DFT results

Ru5CrSi4 [P4/mmm] by PET-OMat-S (machine-learned potential) (remark: not the ground state) -> bulk modulus B0 237 GPa
Al2ZnSc2 [P4/mbm] by PBEsol -> bulk modulus B0 82 GPa
Sn2ZrSSe5 [Cm] by PET-OMAD-S+D3(BJ) (machine-learned potential) -> bulk modulus B0 43 GPa
GaAl5PAs2Sb3 [Cm] by MACE-MPA-0 (machine-learned potential) -> bulk modulus B0 62 GPa
SnGa2Co2 [P-3m1] by HSE06 -> bulk modulus B0 148 GPa
RhZnLaGe2 [I-4m2] by PET-OMat-S (machine-learned potential) -> bulk modulus B0 96 GPa
Ni8Hf [I4/mmm] by PBEsol -> bulk modulus B0 214 GPa
Pt2Ta5Ti [P-4m2] by PBEsol -> bulk modulus B0 235 GPa
BiZnSrSb [I4/mmm] by PBEsol -> bulk modulus B0 40 GPa
Co3WTi2Ge3 [Amm2] by PET-OMat-S (machine-learned potential) -> bulk modulus B0 186 GPa
HfTe4 [P4/mcc] by PET-OMAD-S (machine-learned potential) -> bulk modulus B0 33 GPa
Pd2Pt12MoV [I4/mmm] by HSE06 -> bulk modulus B0 265 GPa
Sn7InPd6 [Cm] by PET-OMAD-S (machine-learned potential) -> bulk modulus B0 100 GPa
Fe3W2P [P63/mmc] by PBEsol -> bulk modulus B0 292 GPa
Hf3RhCu2 [P4/mmm] by PET-OMAD-S (machine-learned potential) -> bulk modulus B0 140 GPa
AlGa7P2Sb6 [R3m] by PBEsol -> bulk modulus B0 57 GPa
Al2CuSc3 [P4/mmm] by HSE12s -> bulk modulus B0 83 GPa
CuBa2Si2O7 [P-421m] by MACE-MPA-0 (machine-learned potential) -> bulk modulus B0 78 GPa
Fe6SiGe2 [P-62m] by PET-OMat-S (machine-learned potential) -> bulk modulus B0 142 GPa
KGeH3 [P21/m] by HSE06 -> bulk modulus B0 11 GPa
SnPd2 [P-62m] by PET-OMAD-S (machine-learned potential) -> bulk modulus B0 148 GPa
Hf3N [P6322] by SevenNet-l3i5 (machine-learned potential) -> bulk modulus B0 131 GPa
Al2GaIn2Sb5 [I-4m2] by PBEsol -> bulk modulus B0 49 GPa
CdZn3Hg2Mg2S8 [Pm] by MACE-MPA-0 (machine-learned potential) -> bulk modulus B0 56 GPa
Ag7Pd2 [P-62m] by PET-OMAD-S (machine-learned potential) -> bulk modulus B0 126 GPa
Sn2HfS5Se [Cm] by PET-MAD-S 1.6+D3(BJ) (machine-learned potential) -> bulk modulus B0 36 GPa
RhNaS2 [P-3m1] by AM05 -> bulk modulus B0 73 GPa
SrSiBi2O8 [P-3] by r2SCAN (remark: doubtful: the cell is unstable against strain in DFT) -> bulk modulus B0 52 GPa
Pd6TiHf2Mg3 [Cmmm] by MACE-MPA-0 (machine-learned potential) -> bulk modulus B0 84 GPa
Sn2SbTe4 [Fdd2] by SevenNet-0 (machine-learned potential) -> bulk modulus B0 22 GPa
Cr4Mo [I4/m] by MACE-MPA-0 (machine-learned potential) -> bulk modulus B0 249 GPa
Al2InAs2Sb [I-4m2] by PBEsol -> bulk modulus B0 60 GPa